compound & system & functional & remark & Bader charge of the reacting O atom at the transition state [e] & Bader charge of the reacting H atom at the transition state [e] & Bader charge of the reacting Ru atom at the transition state [e] & Bader charge of the reacting C atom at the transition state [e] \\
\hline
methylated amorphous SiO2 (a model of SiOCH), with 2.8 Si-CH3 and 1.4 OH per nm² & reaction O-H* + Ru(tmm)(CO)3 → O-Ru(CO)3(tmm·H)* (Ru(tmm)(CO)3 = tricarbonyl(trimethylenemethane)ruthenium) at a full inhibitor layer of (dimethylamino)dimethyl(octyl)silane (bound by SiMe2(nOct)(NMe2) + H* → SiC10H23* + C2H7N; 0.7 per nm²), 1.45 nm² cell & r²SCAN+rVV10 & one patch of a glass that a learned potential made; the slab may have a lower form & -1.45 & 0.51 & 0.99 & -0.18 \\